AM05 predicts that a substitutional Ge impurity at the W site in monoclinic O4WZn (on 1 of 4 sublattice sites) (remark: doubtful: it includes the strain energy of another functional's geometry) has a substitution energy of 6.84 eV.